| crystal | symmetry | case | method | remark | result | measured |
|---|---|---|---|---|---|---|
| moganite (silica) | - | (001) face, 13.7 Å thick film | rigid-ion Morse (force field) | doubtful | γ<sub>surf</sub> 2.38 J/m2 | SiO2 (amorphous, fused silica): mean surface energy = 0.3 J/m² (approximate, solid-vapour) |
| LaYPd<sub>5</sub>Zn<sub>5</sub> | P3m1, No. 156 | Zn<sub>Pd</sub><sup>0</sup> (next to 3 La, 3 Pd and 6 Zn), 36-atom supercell | PBEsol | - | average outward breathing displacement of the defect's nearest neighbours -0.007 Å; largest host-atom relaxation distance 0.072 Å | - |
| InGa<sub>2</sub>As<sub>3</sub> | Cm, No. 8 | - | PBEsol | - | Voigt–Reuss–Hill shear modulus 35.26 GPa; Hill-averaged Young's modulus 88.64 GPa | - |
| ordered PtGe<sub>0.5</sub>Si<sub>0.5</sub> | - | slab model of the (100) surface, ~7 Å thick ({110} of the parent tetragonal lattice), outermost Ge replaced by Ti | PBEsol+SOC | - | N(E) within ~0.2 eV of E<sub>F</sub> 0.546 states/eV per atom | - |
| (010)-oriented 2-manganese tetraphosphide surface | - | 16.3 Å thick film | PBE | doubtful | γ<sub>surf</sub> 0.86 J/m2 | - |
| Bi2Sb2S3Te3 | Cm | sheet, 2 layers | SCAN | - | calculated energy gap 0.53 eV | - |
| Hf3VO8 | C2/m | - | PBEsol | - | V/N 11.8 Å³ per atom | - |
| (001)-oriented Ag<sub>2</sub>Cd surface | Immm, No. 71 | 9.0 Å thick film | PBE | - | γ<sub>surf</sub> 0.82 J/m2 | - |
| ordered Hf<sub>0.5</sub>Zr<sub>0.5</sub>SiS | Imma, No. 74 | - | PBEsol | - | density ρ 6.589 g/cm3; average nearest-neighbor distance 2.576 Å; lattice parameter a 4.949 Å; cell parameter along the b axis 4.949 Å; length of lattice vector c 16.05 Å; average distance from Zr to its 9 nearest neighbors 2.719 Å | - |
| monoclinic GaTe | C2/m | sheet, 2 layers | PBE+D3(BJ) | - | cleavage energy 0.35 J/m2 | - |
| Ga<sub>4</sub>P<sub>3</sub>N | P-43m, No. 215 | Ga<sub>P</sub><sup>0</sup>, supercell size: 32 atoms, reference: pure elements | PET-OMAD-S (machine-learned potential) | - | E<sub>f</sub> 2.10 eV | - |
| (11-20)-oriented hexagonal close-packed lutetium surface | - | 5.2 Å thick film | r2SCAN | - | work function 3.04 eV | Lu (hcp, P63/mmc): work function = 3.3 eV |
| (110)-oriented VPtNi surface | Imm2, No. 44 | 10.8 Å thick film | PET-OMat-S (machine-learned potential) | - | γ<sub>surf</sub> 2.05 J/m2 | - |
| (110)-oriented zinc-blende gallium phosphide surface | F-43m, No. 216 | 9.7 Å thick film | HSE06@PBE | - | electron affinity (EA) 4.09 eV | electron affinity = 3.45 eV (single crystal, (110) face, cleaved surface, approximate preliminary value, photoemission) |
| (110)-oriented zinc-blende Si<sub>0.5</sub>Ge<sub>0.5</sub> surface | - | d<sub>slab</sub> = 9.9 Å, hydrogen termination | PBE | - | ionization potential 4.55 eV | - |
| GaAl<sub>5</sub>As<sub>2</sub>P<sub>4</sub> | Cm, No. 8 | - | LDA | - | N(E) within ~0.4 eV of E<sub>F</sub> 0.243 states/eV per atom | - |